{"formula": "Ru(0001) [P63/mmc]/MoTe2(0001) [P63/mmc]", "xc": "r2SCAN+rVV10 with HSE06 band edges", "remark": "this method failed a lab check: a barrier's change between two metals on one substrate", "n-type SBH [eV]": 0.466, "p-type SBH [eV]": 0.743}
{"formula": "V3Sb(110) [Pm-3n]/SmRh(110) [Pm-3m], fit 3", "xc": "r2SCAN+rVV10", "work per unit area to separate the interface into two free surfaces [J m⁻²]": 3.57, "shortest film–substrate distance [angstrom]": 2.33, "CPD [eV]": 0.370}
{"formula": "TaAs2(20-1) [C2/m]/CaAg(001) [Cmcm]", "xc": "r2SCAN+rVV10", "work per unit area to separate the interface into two free surfaces [J m⁻²]": 2.08, "shortest film–substrate distance [angstrom]": 2.55, "CPD [eV]": 2.19}
{"formula": "AlSb(110)/TiN interface", "xc": "r2SCAN with HSE06 band edges", "remark": "this method failed a lab check: a barrier's change between two contacts on one III–V crystal; this method failed a lab check: a barrier's change between two nitrides or other such compounds on Si or Ge", "n-type SBH [eV]": 1.19, "p-type SBH [eV]": 0.383}
{"formula": "RbHoO2(0001) [R-3m]/ZrO2(001) [P42/nmc]", "xc": "r2SCAN+rVV10", "work per unit area to separate the interface into two free surfaces [J m⁻²]": 0.251, "shortest film–substrate distance [angstrom]": 3.05, "interface dipole (ID) [eV]": -1.97}
{"formula": "BaTiO3/BaTi0.25Sn0.75O3 heterojunction (substrate: SrZr0.25Sn0.75O3(001))", "xc": "a dielectric-dependent hybrid with spin–orbit coupling", "remark": "this method failed a lab check: barrier for electrons", "electron barrier from BaTiO3 into BaTi0.25Sn0.75O3 [eV]": 0.682}
{"formula": "2D heterostructure MgI2/SbI3", "xc": "r2SCAN+rVV10 with HSE06 band edges", "electron barrier from SbI3 into MgI2 [eV]": 1.53}
{"formula": "Sc2O3(110) [Ia-3]/B(11-20) [R-3m] stack", "xc": "r2SCAN+rVV10 with HSE06 band edges", "hole barrier from Sc2O3 into B [eV]": -4.34, "electron barrier from B into Sc2O3 [eV]": -0.709}
{"formula": "HfRu(110) [Pm-3m]/MoS2(0001) [R3m]", "xc": "r2SCAN+rVV10 with HSE06 band edges", "remark": "this method failed a lab check: a barrier's change between two metals on one substrate", "n-type SBH [eV]": 0.650, "p-type SBH [eV]": 0.761}
{"formula": "Ia-3 La2O3(110) on Pnma GdScO3(001)", "xc": "r2SCAN+rVV10 with HSE06 band edges", "remark": "4f levels left out", "hole barrier from La2O3 into GdScO3 [eV]": -0.0175, "electron barrier from GdScO3 into La2O3 [eV]": -1.39}
{"formula": "Ca0.5Sr0.5SnO3/LaScO3 heterojunction (substrate: Ca0.5Sr0.5SnO3(001))", "xc": "a dielectric-dependent hybrid with spin–orbit coupling", "hole barrier from Ca0.5Sr0.5SnO3 into LaScO3 [eV]": -0.766, "calculated E_g(Ca0.5Sr0.5SnO3) [eV]": 4.62, "calculated E_g(LaScO3) [eV]": 6.19}
{"formula": "CaF2(111) [Fm-3m]/WS2(0001) [P63/mmc]", "xc": "r2SCAN+rVV10", "work per unit area to separate the interface into two free surfaces [J m⁻²]": 0.248, "shortest film–substrate distance [angstrom]": 2.98, "interface dipole (ID) [eV]": 0.132}